According to TASK, a near-interface V_Si in the HfO$_{2}$/SiO$_{2}$/Si(001) gate stack (4-fold Si-coordinated site in Si, 7.2 Å away from interface 1, where the upper Si(001) face meets SiO$_{2}$) (remark: one site in one model; a nearby site is lower; a lower state of another sort isn't counted; the defect moves or rebonds away from this site; the same calculation in HSE06 missed its lab check) has a transition level above valence band of Si (0/-1) of 0.38 eV.

According to DFT (r2SCAN), model 2 of a normal Si-Si bond with 2 extra Cl atoms near the SiO$_{2}$/Si(001) interface (d$_{int}$ = 1.9 Å (in Si, from interface #1)) (remark: one site in one model; one charge is only metastable; the defect moves or rebonds away from this site; its rebonding leaves an atom further out short of a bond; the same calculation in HSE06 missed its lab check) has a transition level above valence band of Si (+2/+1) of -0.47 eV.

According to HISS, an O vacancy near the interface of Hf0.5Zr0.5O2/SiO2 on Si(001) (0.1 Å into the amorphous Hf0.5Zr0.5O2 from interface 2, the first interface of SiO2 with Hf0.5Zr0.5O2, at a site bonded to 1 Si + 2 Zr) (remark: one site in one model; the defect moves or rebonds away from this site; includes a wider rearrangement of the stack; a lower state of another sort isn't counted; not converged with the cell's size; a lower structure may be missing; the same calculation in HSE06 missed its lab check) has a transition level above valence band of Si (+2/0) of 1.02 eV.

According to HISS, H_i close to the Si(111)–Si$_{3}$N$_{4}$ boundary (distance to interface 1 = 0.6 Å, in a-Si$_{3}$N$_{4}$, CN(N) = 1 at q = +1, CN(Si) = 1 at q = -1) (remark: one site in one model; one charge is only metastable; its rebonding leaves an atom further out short of a bond; its depth differs with its charge; the same calculation in HSE06 missed its lab check) has a transition level above valence band of Si (+1/0) of 3.82 eV.

According to TASK, P on Si's site near the interface of HfO2 on Si(001) (0.4 Å into the Si from interface 1, the upper (001) face of Si against HfO2) (remark: one site in one model; includes a wider rearrangement of the stack; the same calculation in HSE06 missed its lab check) has a transition level above valence band of Si (+1/-1) of 0.59 eV.

At the DFT (r2SCAN) level, an O vacancy near the interface of ZrO$_{2}$/SiO$_{2}$ on Si(001) (d = 0.4 Å into a-SiO$_{2}$ from the second SiO$_{2}$–ZrO$_{2}$ interface (#3), site coordinated by 1 Si and 2 Zr) (remark: one site in one model; a metastable level in HSE06; not converged with the cell's size; the same calculation in HSE06 missed its lab check) shows a transition level above valence band of Si (+2/+1) of 0.42 eV.

According to TASK, W replacing Si near the interface of Si$_{4}$O$_{5}$N$_{2}$ on Si(001) (site in the amorphous Si$_{4}$O$_{5}$N$_{2}$ film, 1.4 Å off interface 2, bonds to 1 nitrogen and 3 oxygen) (remark: one site in one model; one charge is only metastable; includes a wider rearrangement of the stack; its rebonding leaves an atom further out short of a bond; the same calculation in HSE06 missed its lab check) has a transition level above valence band of Si (-1/-2) of 1.21 eV.

According to DFT (r2SCAN), H_i close to the Si(001)–Si$_{2}$N$_{2}$O boundary (distance to interface 2 = 0.1 Å, in a-Si$_{2}$N$_{2}$O, CN(N) = 1 at q = +1, CN(Si) = 1 at q = -1) (remark: one site in one model; a metastable level in HSE06; its depth differs with its charge; the same calculation in HSE06 missed its lab check) has a transition level above valence band of Si (0/-1) of 0.19 eV.